Rb2CeBr2Cl4 in No. 139 by r²SCAN+rVV10 => ΔE_f -2.2 eV per atom
Eu-Zn compound EuZn13 in No. 226 by DFT (r2SCAN) => ΔE_f -0.2 eV per atom
titanium bismuth hydride TiBiH in No. 129 by r²SCAN+rVV10 => ΔE_f -0.4 eV per atom
calcium osmium iodide Ca2Os2I in No. 194 by r²SCAN+rVV10 => ΔE_f -0.6 eV per atom